| compound | symmetry | functional | volume [Å³ per atom] |
|---|---|---|---|
| Li3Y7Ge2S8 | R3m, #160 | r²SCAN | 22.8 |
| Mo3Al6Si4 | P63/mmc, #194 | r²SCAN | 15.5 |
| KAg3Mg4P4O16 | P63 | r²SCAN | 13.2 |
| HfPd2 | I4/mmm | r²SCAN | 16.8 |
| Sn2GeO6 | Pbcn, #60 | r2SCAN+rVV10 | 10.9 |
| ordered ScTe0.5Se0.5 | R-3m, #166 | r²SCAN | 22.9 |
| ZnSnBi2 | I-42d, #122 | r2SCAN+rVV10 | 34.1 |
| MnAs2 | Pa-3, #205 | r²SCAN | 18.6 |
| AgAuSe | C2/m, #12 | r²SCAN | 22.2 |
| UTaC2 | Pnma, #62 | r²SCAN | 13.3 |
| ordered ZnSe0.2S0.8 | I-4m2, #119 | r²SCAN | 20.2 |
| BiScS3 | Fddd, #70 | r2SCAN+rVV10 | 25.1 |